At the r2SCAN ΔSCF on r2SCAN+rVV10 geometries level, an N atom (bonded to 2 C and Si, and to Ir of the surface) of intact adsorbed SiH3(NMe2) on Ir(111)-(2×2) with 0.25 ML of O in fcc sites (coverage 0.98 × 10¹⁴ cm⁻²) (remark: its lab check passed, but had no case like this; at best metastable, as a reacted form is lower) shows a core-level N 1s binding energy (from the Fermi level, calibrated to one measured line) of 399.07 eV.
According to HSE06 ΔSCF on r2SCAN+rVV10 geometries, an N atom (in C8H24N4Ta; bonded to 2 C and Ta; accepting an H bond from O; one of 4 alike) of the adsorbed product of the step O-H* + Ta(NMe2)5 → O-Ta(NMe2)4* + HNMe2 on La$_2$O$_3$(0001) (hexagonal, hydroxylated, 10.0 OH/nm²) (coverage 0.83 × 10¹⁴ cm⁻²) (remark: its lab check passed, but had no case like this; one of several forms of this termination; the surface is metastable, as it has a lower form; the product may have lower forms; a little less sure, as it converged slowly) has a core-level N 1s binding energy (from the vacuum level of the adsorbate-free surface, calibrated to one measured line) of 401.30 eV.
At the r2SCAN ΔSCF on r2SCAN+rVV10 geometries level, an N atom (bonded to 2 C and Zr; one of 2 alike) of intact adsorbed Zr(NMe2)4 on dehydrated amorphous SiO$_2$ with strained, exposed Si sites and 1.4 free OH/nm² (coverage 0.69 × 10¹⁴ cm⁻²) (remark: its lab check passed, but had no case like this; one small patch, and a learned potential made the glass; the surface is metastable, as it has a lower form) shows a core-level N 1s binding energy (from the vacuum level of the adsorbate-free surface, calibrated to one measured line) of 404.37 eV.
At the PBEsol ΔSCF on r2SCAN+rVV10 geometries level, a surface N atom (bonded to 3 Ga, and to Ga of the adsorbate; 1.7 Å below the adsorbate-free surface's top heavy atom) beside the adsorbed product of the step N-H* + GaMe3 → N-GaMe2* + CH4 on GaN(10$\bar{1}$0) with 1 ML of NH$_2$ on Ga and 1 ML of H on N (1 ML = one per top-layer atom of that element) (coverage 1.01 × 10¹⁴ cm⁻²) (remark: its lab check passed, but had no case like this; the product may have lower forms) shows a core-level N 1s binding energy (from the vacuum level of the adsorbate-free surface, calibrated to one measured line) of 401.26 eV and a core-level N 1s binding-energy shift (relative to the substrate's own line) of 0.03 eV.
According to HSE06 ΔSCF on r2SCAN+rVV10 geometries, an N atom (in C2H6N; bonded to 2 C, and to Hf of the surface) of reacted SiH(NMe2)3 (split into C4H13N2Si (on Hf and O) and C2H6N (on Hf)) on bare m-HfO$_2$(001) surface (coverage 0.95 × 10¹⁴ cm⁻²) (remark: its lab check passed, but had no case like this; the surface is metastable, as it has a lower form; other products may be lower) has a core-level N 1s binding energy (from the vacuum level of the adsorbate-free surface, calibrated to one measured line) of 403.00 eV.
At the RPBE ΔSCF on r2SCAN+rVV10 geometries level, an N atom (in C6H18HfN3; bonded to 2 C and Hf, and to Ta of the surface; one of 2 alike) of the adsorbed product of the step Hf(NMe2)4 → Hf(NMe2)3* + NMe2* on Ta(110) (clean surface) (coverage 0.81 × 10¹⁴ cm⁻²) (remark: its lab check passed, but had no case like this; the product may have lower forms) shows a core-level N 1s binding energy (from the Fermi level, calibrated to one measured line) of 398.71 eV.
According to r2SCAN ΔSCF on r2SCAN+rVV10 geometries, a surface N atom (bonded to 5 Ti, and to Si of the adsorbate; 0.2 Å above the adsorbate-free surface's top heavy atom) beside the adsorbed product of the step SiH2(NEt2)2 → SiH2(NEt2)* + NEt2* on clean TiN(100) slab (coverage 0.86 × 10¹⁴ cm⁻²) (remark: its lab check passed, but had no case like this; the program warned about the relaxation's electronic state; the product may have lower forms) has a core-level N 1s binding energy (from the Fermi level, calibrated to one measured line) of 397.86 eV, a core-level N 1s binding-energy shift (relative to the substrate's own line) of 0.64 eV, an initial-state part of the N 1s shift (relative to the substrate's own line) of 0.28 eV and a final-state (screening) part of the N 1s shift (relative to the substrate's own line) of 0.36 eV.
According to HSE06 ΔSCF on r2SCAN+rVV10 geometries, a surface N atom (bonded to 2 Si, and to Si of the adsorbate; 0.2 Å below the adsorbate-free surface's top heavy atom) beside intact adsorbed Si(OEt)4 on bare β-Si3N4(0001) (coverage 0.67 per nm²) (remark: its lab check passed, but had no case like this; the surface is metastable, as it has a lower form; partly dissociated, with a bond stretched by over 18%) has a core-level N 1s binding energy (from the vacuum level of the adsorbate-free surface, calibrated to one measured line) of 403.22 eV and a core-level N 1s binding-energy shift (relative to the substrate's own line) of 0.56 eV.
At the HSE06 ΔSCF on r2SCAN+rVV10 geometries level, a surface N atom (bonded to 2 H and Al, and to Al of the adsorbate; donating 2 H bonds to N; level with the adsorbate-free surface's top heavy atom) beside the adsorbed product of the step N-AlMe2* + N2H4 → N-AlMe(NHNH2)* + CH4 (earlier: AlMe3 monomer binds at N-H and loses Me as CH4) on AlN(10$\bar{1}$0) with 1 ML of NH$_2$ on Al and 1 ML of H on N (1 ML = one per top-layer atom of that element) (coverage 1.08 × 10¹⁴ cm⁻²) (remark: its lab check passed, but had no case like this; the product may have lower forms) shows a core-level N 1s binding energy (from the vacuum level of the adsorbate-free surface, calibrated to one measured line) of 402.74 eV and a core-level N 1s binding-energy shift (relative to the substrate's own line) of 1.80 eV.
At the PBEsol ΔSCF on r2SCAN+rVV10 geometries level, an N atom (in C4H12NSi; bonded to 2 C and Si, and to Si of the surface) of reacted SiMe3(NMe2) (split into C4H12NSi (on C and Si) and CH3 (on Si)) on non-passivated (11$\bar{2}$0) surface of 4H-SiC (coverage 0.93 × 10¹⁴ cm⁻²) (remark: its lab check passed, but had no case like this; other products may be lower) shows a core-level N 1s binding energy (from the vacuum level of the adsorbate-free surface, calibrated to one measured line) of 405.68 eV.
According to PBEsol ΔSCF on r2SCAN+rVV10 geometries, an N atom (in C2H6N; bonded to 2 C, and to Ge of the surface) of the adsorbed product of the step Ti(NMe2)4 → Ti(NMe2)3* + NMe2* on pristine p(2×2)-reconstructed Ge(100) with buckled dimers (coverage 0.78 × 10¹⁴ cm⁻²) (remark: its lab check passed, but had no case like this; the product may have lower forms) has a core-level N 1s binding energy (from the vacuum level of the adsorbate-free surface, calibrated to one measured line) of 402.69 eV.
According to r2SCAN ΔSCF on r2SCAN+rVV10 geometries, an N atom (in C6H17HfN2O; bonded to 2 C and Hf, and to Zr of the surface) of the adsorbed product of the step O-Hf(NEtMe)3* + H2O → O-Hf(NEtMe)2(OH)* + HNEtMe (earlier: Hf(NEtMe)4 binds at O-H and loses NEtMe as HNEtMe) on hydroxylated m-ZrO$_2$($\bar{1}$11) at a bridging OH coverage of 4.5 nm⁻² (coverage 0.75 × 10¹⁴ cm⁻²) (remark: its lab check passed, but had no case like this; the product may have lower forms) has a core-level N 1s binding energy (from the vacuum level of the adsorbate-free surface, calibrated to one measured line) of 402.50 eV.
At the HSE06 ΔSCF on r2SCAN+rVV10 geometries level, an N atom (in C8H23N2Si; bonded to H, 2 C and Si; donating an H bond to O) of reacted SiH2(NEt2)2 (turned into C8H23N2Si (with H from the slab, on Ga and O)) on am-InGaZnO$_4$ with a surface OH concentration of 6.9 per nm² (coverage 0.43 × 10¹⁴ cm⁻²) (remark: its lab check passed, but had no case like this; one small patch, and a learned potential made the glass; the surface is metastable, as it has a lower form; other products may be lower) shows a core-level N 1s binding energy (from the vacuum level of the adsorbate-free surface, calibrated to one measured line) of 404.50 eV.
At the r2SCAN ΔSCF on r2SCAN+rVV10 geometries level, an N atom (in F2N; bonded to 2 F, and to Ge of the surface) of reacted NF3 (split into F2N (on Ge) and F (on Si)) on dimer-reconstructed Si$_{0.5}$Ge$_{0.5}$(100) bearing OH on Si and H on Ge in all dimers, in an alternating left-right pattern along the row (coverage 0.82 × 10¹⁴ cm⁻²) (remark: one random arrangement of the alloy; other products may be lower; less sure, as electrons probably drifted into a level that the hole pulls down) shows a core-level N 1s binding energy (from the vacuum level of the adsorbate-free surface, calibrated to one measured line) of 406.22 eV.
At the r2SCAN ΔSCF on HSE06 geometries level, an added N atom (bonded to 2 H at 1.00 to 1.01 Å and 1 Si at 1.71 Å; 0.2 Å into the amorphous SiO2 from the interface) at a Si dangling bond (backed by three Si, a centre of the Pb family) with added NH2 (charge 0; 0.1 Å into the amorphous SiO2 from the interface) in a stack of SiO$_2$ film on the Si(001) substrate in model 3 (remark: atoms' shifts narrowly missed their lab check; one small model of the interface) shows a core-level N 1s binding energy (from the valence band maximum of Si, calibrated to one measured line) of 397.56 eV.
According to r2SCAN ΔSCF on r2SCAN+rVV10 geometries, an N atom (bonded to 2 C and Sn, and to W of the surface; one of 2 alike) of intact adsorbed Sn(NMe2)4 on W(110) (clean surface) (coverage 0.88 × 10¹⁴ cm⁻²) (remark: its lab check passed, but had no case like this; at best metastable, as a reacted form is lower) has a core-level N 1s binding energy (from the Fermi level, calibrated to one measured line) of 398.07 eV.
At the RPBE ΔSCF on r2SCAN+rVV10 geometries level, an N atom (bonded to 2 C and Ta) of intact adsorbed Ta(NtBu)(NEt2)3 on clean C54 TiSi$_2$(001) surface (coverage 0.64 × 10¹⁴ cm⁻²) (remark: its lab check passed, but had no case like this; the thin slab distorts; the surface is metastable, as it has a lower form; partly dissociated, with a bond stretched by over 18%; at best metastable, as a reacted form is lower; a bond of the surface opens; a charge-transfer final state, so the main line may lie higher) shows a core-level N 1s binding energy (from the Fermi level, calibrated to one measured line) of 397.98 eV.
At the RPBE ΔSCF on r2SCAN+rVV10 geometries level, an N atom (bonded to 2 C and Zr, and to Mo of the surface; one of 3 alike) of intact adsorbed Zr(NEtMe)4 on Mo(110) (clean surface) (coverage 0.65 × 10¹⁴ cm⁻²) (remark: its lab check passed, but had no case like this) shows a core-level N 1s binding energy (from the Fermi level, calibrated to one measured line) of 398.57 eV.
At the r2SCAN ΔSCF on HSE06 geometries level, an added N atom (bonded to 3 Hf at 2.01 to 2.09 Å; 1.0 Å into the amorphous HfO2 from the interface) at an O vacancy with added N (charge -1; 1.0 Å into the amorphous HfO2 from the interface) in a stack of amorphous HfO$_2$/amorphous InGa$_3$Zn$_2$O$_8$ heterostructure (remark: atoms' shifts narrowly missed their lab check; one small model of the interface) shows a core-level N 1s binding energy (on a scale that puts the mean O 1s line of the amorphous HfO2 at 531 eV, calibrated to one measured line of each element) of 396.06 eV.
According to PBEsol ΔSCF on r2SCAN+rVV10 geometries, an N atom (in C9H17N2Zr; bonded to 2 C and Zr; one of 2 alike) of the adsorbed product of the step Si-H* + ZrCp(NMe2)3 → Si-Zr(C5H5)(NMe2)2* + HNMe2 on H-terminated Si(100)-(2×1) (one H per dimer atom) (coverage 0.85 × 10¹⁴ cm⁻²) (remark: its lab check passed, but had no case like this; the product may have lower forms) has a core-level N 1s binding energy (from the vacuum level of the adsorbate-free surface, calibrated to one measured line) of 402.92 eV.
At the r2SCAN ΔSCF level, an N atom (bonded to 5 Ti at 2.06 to 2.15 Å; 2.5 Å from the defect's centre; 2.1 Å into the electrode from the electrode's outer plane) at Al on Ti's site (0.4 Å outside the electrode's outer plane) in a stack of monoclinic HfO2(010) between TiN(001) electrodes (remark: atoms' shifts narrowly missed their lab check; one small model of the interface; the stack has a lower, rebuilt form) shows a core-level N 1s binding energy (from the Fermi level, calibrated to one measured line) of 396.75 eV and a core-level N 1s binding-energy shift (relative to the mean line inside the electrode without the defect) of -0.28 eV.
According to RPBE ΔSCF on r2SCAN+rVV10 geometries, an N atom (bonded to H, N and C, and to Cu of the surface) of intact adsorbed tBuNHNH2 on Cu(111) (clean surface) (coverage 1.14 × 10¹⁴ cm⁻²) (remark: its lab check passed, but had no case like this) has a core-level N 1s binding energy (from the Fermi level, calibrated to one measured line) of 400.55 eV.
According to PBEsol ΔSCF on r2SCAN+rVV10 geometries, an N atom (bonded to 2 C and Hf, and to Si of the surface) of intact adsorbed HfCp(NMe2)3 on clean NiSi(010) slab (Miller indices referred to the Pnma cell with b shortest) (coverage 0.44 × 10¹⁴ cm⁻²) (remark: its lab check passed, but had no case like this; the thin slab distorts; the surface is metastable, as it has a lower form) has a core-level N 1s binding energy (from the Fermi level, calibrated to one measured line) of 399.70 eV.
According to r2SCAN ΔSCF on r2SCAN+rVV10 geometries, an N atom (in a molecule with no bond to the surface; bonded to 2 C and Zr; accepting an H bond from O; one of 3 alike) of intact adsorbed ZrCp(NMe2)3 on hydroxylated α-Al$_2$O$_3$(0001) surface with 15.3 bridging OH groups per nm² (coverage 0.73 × 10¹⁴ cm⁻²) (remark: its lab check passed, but had no case like this) has a core-level N 1s binding energy (from the vacuum level of the adsorbate-free surface, calibrated to one measured line) of 401.83 eV.
According to RPBE ΔSCF on r2SCAN+rVV10 geometries, an N atom (bonded to 3 Al of the surface) of reacted NO (split into N (on Al) and O (on Al)) on Al(111) (clean surface) (coverage 0.91 × 10¹⁴ cm⁻²) (remark: its lab check passed, but had no case like this; other products may be lower) has a core-level N 1s binding energy (from the Fermi level, calibrated to one measured line) of 395.60 eV.
According to RPBE ΔSCF on r2SCAN+rVV10 geometries, an N atom (in F2N; bonded to 2 F, and to Pd of the surface) of reacted NF3 (split into F2N (on Pd) and F (on Pd)) on Pd(111) (clean surface) (coverage 0.95 × 10¹⁴ cm⁻²) (remark: its lab check passed, but had no case like this; other products may be lower) has a core-level N 1s binding energy (from the Fermi level, calibrated to one measured line) of 400.65 eV.
At the PBEsol ΔSCF on r2SCAN+rVV10 geometries level, an N atom (in C8H21N2Si; bonded to 2 C and Si, and to Cu of the surface) of reacted SiH2(NEt2)2 (split into C8H21N2Si (on Cu and O) and H (on Cu)) on clean Cu$_2$O(111) slab (coverage 0.81 × 10¹⁴ cm⁻²) (remark: its lab check passed, but had no case like this; another termination may be more stable; the surface is metastable, as it has a lower form; includes a rearrangement of the slab; other products may be lower) shows a core-level N 1s binding energy (from the vacuum level of the adsorbate-free surface, calibrated to one measured line) of 404.94 eV.
At the PBEsol ΔSCF on r2SCAN geometries level, an added N atom (bonded to 1 Al at 1.85 Å and 3 Mo at 1.97 to 2.04 Å; 1.0 Å outside the electrode's outer plane) at N on O's site (1.0 Å outside the electrode's outer plane) in a stack of a-Al$_2$O$_3$ between two Mo(110) contacts (6.2 extra O/nm²) (remark: atoms' shifts narrowly missed their lab check; one small model of the interface; the stack has a lower, rebuilt form; includes a wider rearrangement of the stack; atoms move off their sites; the oxide's binding energies are probably too high) shows a core-level N 1s binding energy (from the Fermi level, calibrated to one measured line) of 396.67 eV.